Computed values

a-SiO2 terminated by OH at an areal density of 4.1 nm⁻², band of the O-H stretch of hydrogen-bonded OH bonded to Si (one mode per cell) at the reacting site after the step O-H* + SiMe3Cl → O-SiMe2Cl* + CH4, simulation cell of 1.5 nm² / rev-vdW-DF2 (remark: not checked against measurements; one small patch, and a learned potential made the glass; the product may have lower forms) / IR band intensity per simulation cell (electric field along the surface normal): 14 km/mol
Si(100)-(2×1), with one NH2 and one H on each dimer, and every NH2 on the same side of the row, band of the scissor of NH2 bonded to Si (3 modes per cell) at the reacting site before the step N-H* + SiMe3(NMe2) → N-SiMe3* + HNMe2, 1.2 nm² cell / rev-vdW-DF2 (remark: not checked against measurements) / IR band intensity per simulation cell (electric field along the surface normal): 25 km/mol